First-principles data

crystal & system & functional & remark & result \\
\hline
diamond cubic elemental silicon & N–C defect pair (N_i–C_i), charge 0, Cs symmetry, local vibrational mode: the 2nd highest of 6, shared by the defect's N and C & RPBE at r2SCAN's lattice & - & ω_harm (64-site cell, 1 k-point) 988 cm-1 \\
bare monoclinic HfO2 (-111) slab & band of the skeletal bend at N bonded to two C and two Hf (mixed with the antisymmetric Hf-N stretch of N bonded to two C and two Hf; skeletal bend at Hf bonded to N and six O; the lower in wavenumber of 2 such; one mode per cell) at the reacting site after the step SiMe3(NMe2) → SiMe3* + NMe2*, 1.3 nm² cell & PBEsol & such values missed their lab check in r2SCAN+rVV10; the product may have lower forms; less sure, as it couples to atoms that were held & band position (harmonic approximation) 364 cm-1 \\